r2SCAN run on hexagonal Sn₃Pt₂ (space group P6₃/mmc, #194), vanadium at the tin position (6-fold site), 5.56% V finished: lattice constant a = 4.357 Å, lattice constant c = 13.01 Å, mean distance from the doped site to its 6 nearest neighbours = 2.886 Å, change in volume per atom = -0.969 %